{"compound": "rhombohedral HfTi2Mo2N5", "space_group": "R-3m", "method": "HSE", "calculated band gap Eg [eV]": 0.00}
{"compound": "trigonal GaB5P6", "space_group": "P3m1", "system": "(10-10) in-plane biaxial strain of +3%, no out-of-plane cell relaxation", "method": "MS-B86bl", "calculated band gap Eg [eV]": 0.00}
{"compound": "rhombohedral Y3Mn3Zn2N2", "space_group": "R-3m", "method": "GGA-PBEsol", "calculated band gap Eg [eV]": 0.00}
{"compound": "tetragonal LaAu6Si2", "space_group": "P4/mmm", "system": "biaxially strained by -1.6% in the (001) plane", "method": "HSE", "calculated band gap Eg [eV]": 0.00}